Calculated properties

tetragonal Ca3YPt4 in I4/mmm, uniaxially strained by -1.5% along [001] by DFT (r2SCAN) -> DOS within ~0.2 eV of E_F 0.299 states/eV per atom, E(ε) − E(0) 1.269 meV per atom, tension-positive uniaxial stress -1.279 GPa
Sc2C in P-3m1, -0.75% biaxial strain in the (0001) plane by r²SCAN+rVV10 -> DOS within ~0.2 eV of E_F 0.736 states/eV per atom, average Fermi velocity 2.228 10⁵ m/s, E(ε) − E(0) 1.679 meV per atom, average in-plane stress (tensile positive) -1.994 GPa
tetragonal LuScSb in I4/mmm by SCAN+rVV10 -> DOS within ~0.2 eV of E_F 1.105 states/eV per atom
cubic UCo4Sn in F-43m, uniaxially strained by +1.5% along [111] by hybrid DFT (HSE06) -> DOS within ~0.2 eV of E_F 0.535 states/eV per atom, E(ε) − E(0) 2.110 meV per atom, tension-positive uniaxial stress 3.317 GPa
tetragonal Ce3Ni2B2N3 in I4/mmm, (001)-plane biaxial strain: -1% by hybrid DFT (HSE06) -> DOS within ~0.2 eV of E_F 0.533 states/eV per atom
tetragonal Ti4WMn5 in P4/mmm by DFT (r2SCAN) (remark: doubtful) -> DOS within ~0.2 eV of E_F 0.636 states/eV per atom, spin polarization P close to the Fermi level -66.24 %, G_Hill 86.45 GPa, Young's modulus E in the Hill approximation 218.6 GPa, C11 324.0 GPa, C12 87.25 GPa
cubic V2MoFe in Fm-3m by DFT (r2SCAN) -> DOS within ~0.2 eV of E_F 0.381 states/eV per atom, G_Hill 119.3 GPa, Young's modulus E in the Hill approximation 307.5 GPa, C11 475.6 GPa, C12 126.0 GPa, C44 92.00 GPa
Hf3ZrC2 in Pm by MN12-L -> DOS within ~0.2 eV of E_F 0.515 states/eV per atom
tetragonal TiRh4Al5 in P4/mmm by rSCAN -> DOS within ~0.2 eV of E_F 0.324 states/eV per atom
orthorhombic AgCu4PtSn2 in Pmm2, using the AgCu4NiSn2 cell parameters by DFT-PBEsol -> DOS within ~0.2 eV of E_F 0.293 states/eV per atom
rhombohedral TiNb3CN3 in R3m, (10-10)-plane biaxial strain: -3% by rev-vdW-DF2 -> DOS within ~0.2 eV of E_F 0.363 states/eV per atom
orthorhombic Fe3Ni in Immm by PBEsol+SOC -> DOS within ~0.2 eV of E_F 1.079 states/eV per atom, maximum spin magnetic moment on a single atom 2.546 μB, largest orbital moment magnitude on any atom 0.056 μB
cubic LiScPdNi in F-43m, using the MgScPdNi cell parameters by DFT (r2SCAN) -> DOS within ~0.2 eV of E_F 0.512 states/eV per atom, average Fermi velocity 4.940 10⁵ m/s, maximum spin magnetic moment on a single atom 0.001 μB
hexagonal LaLi3Al2 in P6/mmm, uniaxially strained by -0.5% along [11-20] by revTPSS (remark: doubtful: the cells may differ in a second way, such as a distortion that only some of them made, so their differences needn't come from the stated change) -> DOS within ~0.2 eV of E_F 0.841 states/eV per atom
hexagonal SrTi2HfO6 in P-6m2, using the SrAl2HfO6 cell parameters by DFT (r2SCAN) -> DOS within ~0.2 eV of E_F 0.234 states/eV per atom, spin polarization P close to the Fermi level 56.95 %, maximum spin magnetic moment on a single atom 0.839 μB
epsilon-Ag3Sn, +3% [010]/[001] shear strain by r²SCAN+D3(BJ)-ATM -> DOS within ~0.2 eV of E_F 0.265 states/eV per atom, E(ε) − E(0) 1.475 meV per atom, shear stress σ_s 0.859 GPa